RuRhAl12 (Amm2), neutral interstitial nitrogen atom (N_i), vs. pure elements, 28 atoms/cell by r2SCAN meta-GGA (remark: doubtful: it includes the strain energy of another functional's geometry) -> formation energy E_f -1.79 eV
trigonal barium disilicide, neutral vacancy on the barium sublattice (VBa), Ba-rich limit, 27-atom supercell by DFT-LDA (remark: doubtful: it includes the strain energy of another functional's geometry) -> formation energy E_f 2.90 eV
AgCuZn2 (I-4m2), neutral copper-on-silver antisite (CuAg), vs. pure elements, 36 atoms/cell by GGA-PBEsol -> formation energy E_f -0.08 eV
MgVGe (P4/nmm), neutral germanium self-interstitial (Ge_i), vs. pure elements, 24 atoms/cell by HSE06 hybrid DFT (remark: doubtful: it includes the strain energy of another functional's geometry) -> formation energy E_f 2.05 eV